First-principles data

r2SCAN+rVV10 gives an O dangling bond (backed by three Hf) with F in place of the O near the interface of amorphous HfO2 on monolayer WS2 (1.9 Å into the amorphous HfO2 from interface 1) (remark: one site in one model; shallow levels aren't counted) a charge state stable throughout the bandgap of single-layer WS2 of 0.00 e.